At the DFT (PBEsol) level, antifluorite magnesium stannide (Fm-3m) shows a DOS near EF (about ±0.2 eV) of 0.080 states/eV per atom. At the WC level, LaYCo4P4 (lanthanum yttrium cobalt phosphide) (C2/m) (moments aligned ferromagnetically) shows a DOS near EF (about ±0.2 eV) of 0.472 states/eV per atom, a DOS spin polarization near EF of -3.48 % and a largest single-site spin moment (m_max) of 0.757 Bohr magnetons. At the DFT (PBE) level, Sr2RuSnO6 (strontium ruthenium tin oxide) (I4/m) (+0.5% (100) biaxial strain) (remark: not the ground state) shows a DOS near EF (about ±0.2 eV) of 0.430 states/eV per atom, a DOS spin polarization near EF of -99.57 %, a largest single-site spin moment (m_max) of 1.414 Bohr magnetons, an E_strain of 0.483 meV atom⁻¹ and an average in-plane normal stress (+ tensile, − compressive) of 1.248 GPa. At the DFT-LDA level, Cu3Au-type Ni3Pt shows a DOS near EF (about ±0.2 eV) of 1.793 states/eV per atom, a DOS spin polarization near EF of -53.11 % and a largest single-site spin moment (m_max) of 0.566 Bohr magnetons.